Calculated properties

When FeCo$_{3}$Si$_{2}$ (space group Cm) (ordering with Cm symmetry, 53% of pairs unlike) is calculated with PET-OMat-S (machine-learned potential) (remark: doubtful), the energy relative to the C2/m order with 47% unlike pairs is 50.25 meV/atom.